Simulation summary

Within HSE06, GeSi7W4 [Pmm2] is found to have a computed energy gap of 0.00 eV.

Within HISS+SOC, Bi3O2SbTe4 [Cm] is found to have a computed energy gap of 0.27 eV.